First-principles data

r2SCAN+rVV10 run on tetragonal BaTe3(201) [P-421m], top layer a half-occupied layer of Ba, then 3 Te finished: outer atoms move out from slab middle (Ba) = -0.31 Å
r2SCAN+rVV10 run on monoclinic BaSeF(110) [C2/m], top layer Ba, then F finished: outer atoms move out from slab middle (Ba) = -0.23 Å
DFT-r2SCAN run on orthorhombic AgF2(001), top layer F, then Ag finished: outer atoms move out from slab middle (F) = -0.05 Å
DFT-r2SCAN run on orthorhombic Pr2AuP3(001) [Pnma], top layer Pr, then 2 P finished: outer atoms move out from slab middle (Pr) = -0.81 Å
DFT-r2SCAN run on monoclinic HfZrO(100) [P21/c], top layer Hf, then O finished: outer atoms move out from slab middle (Hf) = -0.23 Å
r2SCAN+rVV10 run on monoclinic C8H4ClN2OTl(011) [P21/c], top layer N (out of ON), then a half-occupied layer of C, TlCl, O, O (out of ON) and C finished: outer atoms move out from slab middle (N) = -0.06 Å
DFT-r2SCAN run on tetragonal NbP2S8(001) [P-4n2], top layer 2 S, then P finished: outer atoms move out from slab middle (S) = 0.03 Å
r2SCAN+U run on monoclinic Cs2CrH4F10(011) [P21/c], top layer HF (out of CsH2F), then HF2, CsH (out of CsH2F) and F finished: outer atoms move out from slab middle (F) = -0.34 Å, outer atoms move out from slab middle (H) = -1.07 Å
r2SCAN+rVV10 run on Sr2MgBiSb [Cmc21], (100) surface, ending in Sr2MgBiSb over Sr2MgBiSb finished: outer atoms move out from slab middle (Sb) = 0.16 Å, outer atoms move out from slab middle (Mg) = -0.02 Å, outer atoms move out from slab middle (Bi) = 0.05 Å
DFT-r2SCAN run on L21 ScNi2Al(110), top layer ScNi2Al, then ScNi2Al finished: outer atoms move out from slab middle (Sc) = 0.14 Å, outer atoms move out from slab middle (Ni) = -0.18 Å, outer atoms move out from slab middle (Al) = -0.06 Å
DFT-r2SCAN run on tetragonal Pr2BiO2(101) [I4/mmm], top layer a half-occupied layer of Bi, then O finished: outer atoms move out from slab middle (Bi) = -0.68 Å
r2SCAN+rVV10 run on monoclinic Zn(NO3)2·2H2O(100) [P21/c], top layer O, then H finished: outer atoms move out from slab middle (O) = 0.02 Å
DFT-r2SCAN run on tetragonal Sr5Pd2In(101) [I4/mcm], top layer a half-occupied layer of Sr, then Sr and Pd finished: outer atoms move out from slab middle (Sr) = 0.11 Å
r2SCAN+rVV10 run on Au2Sb3Xe2F19 [P-1], (11-1) surface, ending in F over F and F finished: outer atoms move out from slab middle (F) = -0.14 Å
DFT-r2SCAN run on BiPdSe [P213], (110) surface, ending in Se over Pd finished: outer atoms move out from slab middle (Se) = -0.02 Å
DFT-r2SCAN run on orthorhombic Zr2TiN(001) [Immm], top layer Zr, then TiN finished: outer atoms move out from slab middle (Zr) = -0.08 Å
DFT-r2SCAN run on rhombohedral Sc6IrO12(11-20) [R-3], top layer Sc, then O finished: outer atoms move out from slab middle (Sc) = -0.34 Å
DFT-r2SCAN run on chalcopyrite AgInS2(110), top layer AgInS2, then AgInS2 finished: outer atoms move out from slab middle (Ag) = -0.57 Å, outer atoms move out from slab middle (In) = -0.53 Å
DFT-r2SCAN run on triclinic Ba3Nb2O2(PO4)4(001) [P-1], top layer O, then BaO finished: outer atoms move out from slab middle (O) = -0.01 Å
DFT-r2SCAN run on monoclinic GdMoO4Cl(100) [C2/m], top layer O, then Cl and Mo finished: outer atoms move out from slab middle (O) = -0.08 Å
DFT-r2SCAN run on monoclinic Sb2O5(20-1) [C2/c], top layer O (out of 3 O), then a half-occupied layer of Sb, O, 2 O (out of 3 O) and O (remark: The electron affinity lies outside the usual range, so it may be wrong) finished: outer atoms move out from slab middle (O) = 0.50 Å
DFT-r2SCAN run on orthorhombic LaRh2Sn4(001) [Pnma], top layer Sn, then Rh (out of RhSn), a half-occupied layer of La, Sn (out of RhSn), Sn, Sn and 2 Rh finished: outer atoms move out from slab middle (Sn) = -0.14 Å
DFT-r2SCAN run on B6P [R-3m], (0001) surface, ending in 3 B over P, 3 B and 3 B finished: outer atoms move out from slab middle (B) = -0.17 Å
DFT-r2SCAN run on monoclinic ZrTi4N(20-1) [C2/c], top layer a half-occupied layer of N, then ZrTi4 finished: outer atoms move out from slab middle (N) = -0.37 Å